Relaxed structures from a DFT study of the etch step (*N)2(*NH)Si(NH2) + HF(g) → (*N)(*NH)SiF(NH2) + *NH (HF breaking the Si-N back bond (to *N)) on amorphous Si3N4 with 4.3 NH2 and 4.3 NH per nm²

They can include metastable forms, forms that only their symmetry keeps from distorting, and reference structures, such as a clean host or a free molecule. Many lattices were held, and may come from another functional. Learned potentials proposed many of the starting structures, and made any amorphous part.

A slab (1 F, 29 H, 46 N and 31 Si atoms), relaxed in r2SCAN+rVV10 with the first 39 atoms held:
107
Lattice="10.7284 0 0 0.5929 10.8538 0 0 0 22.5" pbc="T T F"
H 2.188 4.547 6
H 5.754 2.33 6.18
H 10.494 4.261 6.169
H 3.997 7.335 6.398
H 6.981 8.052 6.418
H 3.483 2.948 6.589
H 6.258 10.457 6.727
H 5.228 4.859 6.786
Si 1.007 4.577 6.898
H 1.956 8.568 7.009
H 10.335 1.802 7.179
N 3.734 6.919 7.282
Si 5.192 1.868 7.478
N 3.711 2.662 7.536
N 8.811 6.255 7.483
H 2.967 10.382 7.474
N 5.474 0.144 7.553
H 8.732 0.884 7.606
H 11.187 8.916 7.608
N 0.959 6.191 7.706
Si 7.428 7.49 7.714
N 8.138 0.096 7.828
Si 4.791 5.75 7.882
Si 2.231 7.385 7.867
N 10.335 8.554 8.019
N 1.193 3.546 8.275
Si 10.277 6.88 8.401
N 3.258 10.443 8.433
Si 10.619 2.415 8.501
N 6.178 6.616 8.522
Si 6.697 0.455 8.707
N 6.376 2.136 8.839
Si 2.889 3.427 8.774
Si 9.291 9.658 8.783
Si 8.696 4.95 8.914
N 7.897 8.588 8.904
N 9.094 3.269 8.985
N 3.942 4.813 9.137
N 2.371 7.853 9.543
Si 2.265 0.797 9.612
N 0.542 1.137 9.556
Si 3.482 9.26 9.633
Si 7.492 3.037 9.834
N 9.807 5.951 9.791
N 7.269 4.742 9.881
N 3.075 2.264 10
N 4.978 8.641 10.015
Si 6.638 8.916 10.036
Si 6.424 6.204 10.219
N 7.097 10.534 10.338
N 9.64 10.538 10.307
Si 3.913 5.098 10.822
N 3.417 10.562 10.807
Si 10.532 0.253 10.881
Si 1.956 7.071 11.103
N 7.025 7.598 11.093
N 5.005 6.283 11.234
N 2.285 5.344 11.27
N 7.795 2.489 11.47
Si 10.009 5.751 11.466
Si 8.417 10.35 11.501
Si 3.651 2.452 11.623
N 4.631 3.796 11.605
Si 4.714 7.936 11.626
N 0.962 9.667 11.59
N 11.098 7.056 11.76
N 10.505 4.113 11.877
N 3.035 7.988 12.147
N 4.733 1.265 12.232
Si 9.445 2.745 12.227
N 10.496 1.34 12.257
Si 4.378 10.699 12.253
Si 1.464 4.275 12.41
Si 10.614 8.581 12.413
N 8.939 8.883 12.352
H 5.053 4.05 12.493
N 8.685 6.029 12.488
Si 6.432 1.796 12.56
N 2.217 2.703 12.583
Si 7.895 7.522 12.555
N 5.278 9.277 12.603
Si 2.134 9.356 12.828
N 7.39 0.416 12.89
Si 1.291 1.386 13.207
N 2.941 10.817 13.309
H 8.578 5.493 13.356
H 5.501 9.056 13.568
H 7.808 10.673 13.689
N 6.18 2.825 13.888
N 0.837 8.835 13.865
N 9.066 2.9 13.99
N 1.608 5.023 13.95
H 1.434 6.019 13.982
N 7.042 7.538 14.051
H 6.715 3.635 14.211
H 8.468 2.122 14.272
H 5.296 2.744 14.368
H 8.568 3.828 14.379
H 9.969 2.759 14.486
H 7.09 6.634 14.528
H 0.908 8.199 14.647
H 7.316 8.258 14.707
N 0.804 1.818 14.825
H 1.195 4.569 14.754
F 7.849 4.868 14.823
H 0.353 1.046 15.31
H 1.6 2.097 15.391
